| formula | case | theory | remark | result |
|---|---|---|---|---|
| a-InGaZnO (In:Ga:Zn = 1:1:2) | O atom (bonded to 1 In and 3 Zn; 3.25 Å from the defect) at an O vacancy (charge +2; the missing O was bonded to 1 In, 1 Ga and 2 Zn; nearest metals Zn at 1.8 Å, In at 2.3 Å, Zn at 2.5 Å, Zn at 3.0 Å and Ga at 3.1 Å) | r2SCAN | such values missed their lab check; a learned potential made the glass; includes a lasting rearrangement of the glass | electric quadrupole coupling constant C_Q of the O-17 nucleus 5.25 MHz; quadrupole asymmetry parameter η 0.16 |
| low-density a-InGaZnO$_4$ (ρ = 5.24 g/cm³) | O atom (bonded to 1 Ga and 2 Zn; to 1 In, 1 Ga and 1 Zn without the defect; 1.63 Å from the defect) at an O vacancy (charge +2; the missing O was bonded to 1 In, 2 Ga and 1 Zn; nearest metals Ga at 1.9 Å, Ga at 2.0 Å, Zn at 2.1 Å, In at 2.5 Å and Zn at 3.7 Å) | r2SCAN | such values missed their lab check; a learned potential made the glass; includes a lasting rearrangement of the glass | electric quadrupole coupling constant C_Q of the O-17 nucleus 5.57 MHz; quadrupole asymmetry parameter η 0.71 |
| a-InGaZnO (In:Ga:Zn = 2:3:1) | O atom (bonded to 2 In and 1 Ga at 1.87 to 2.21 Å), defect-free, quenched sample 2 | r2SCAN with semicore states | such values missed their lab check; a learned potential made the glass | electric quadrupole coupling constant C_Q of the O-17 nucleus 3.95 MHz |
| non-crystalline In-Zn oxide of metal composition In:Zn = 1:1 | O atom (bonded to 4 In; 3.10 Å from the defect) at an O vacancy (charge +2; the missing O was bonded to 2 In and 1 Zn; nearest metals In at 2.0 Å, In at 2.1 Å, Zn at 2.8 Å, Zn at 3.3 Å and Zn at 3.5 Å) | r2SCAN | such values missed their lab check; a learned potential made the glass | electric quadrupole coupling constant C_Q of the O-17 nucleus -0.92 MHz; quadrupole asymmetry parameter η 0.07 |
| a-InGaZnO (In:Ga:Zn = 2:2:1) | O atom (bonded to 2 In and 1 Ga at 1.83 to 2.16 Å), defect-free, quenched sample 1 | r2SCAN with semicore states | such values missed their lab check; a learned potential made the glass | electric quadrupole coupling constant C_Q of the O-17 nucleus 4.69 MHz |
| non-crystalline In-Zn oxide of metal composition In:Zn = 1:3 | O atom (bonded to 3 In and 2 Zn; to 2 In and 2 Zn without the defect; 3.31 Å from the defect) at interstitial H (charge -1; as H on metal; nearest metals Zn at 1.6 Å, Zn at 1.9 Å, In at 2.9 Å, Zn at 3.0 Å and Zn at 3.0 Å) | LAK on r2SCAN geometries | such values missed their lab check; a learned potential made the glass; usually not the lowest form at this charge | electric quadrupole coupling constant C_Q of the O-17 nucleus -2.14 MHz |
| non-crystalline Ga-Zn oxide of metal composition Ga:Zn = 1:2 | O atom (bonded to 1 Ga and 2 Zn; 3.27 Å from the defect) at an O vacancy holding one H (charge +1; as H on metal; the missing O was bonded to 2 Ga and 2 Zn; nearest metals Ga at 1.7 Å, Zn at 2.5 Å, Zn at 2.7 Å, Zn at 3.4 Å and Ga at 3.6 Å) | HSE06 on r2SCAN geometries | such values missed their lab check; a learned potential made the glass; includes a lasting rearrangement of the glass | electric quadrupole coupling constant C_Q of the O-17 nucleus 5.15 MHz |
| a-InGaZnO (In:Ga:Zn = 1:1:4) | O atom (bonded to 4 Zn; 2.82 Å from the defect) at an O vacancy holding one H (charge -1; as H on metal; the missing O was bonded to 1 Ga and 3 Zn; nearest metals Ga at 1.7 Å, Zn at 2.0 Å, Zn at 2.5 Å, Zn at 2.6 Å and Zn at 3.3 Å) | HSE06 on r2SCAN geometries | such values missed their lab check; a learned potential made the glass; it may ionize in a larger cell; metals trap two of the electrons, and in HSE06 such forms are almost never as stable as charge +1; includes a lasting rearrangement of the glass; the sign means little, as η is near 1 | electric quadrupole coupling constant C_Q of the O-17 nucleus 2.55 MHz |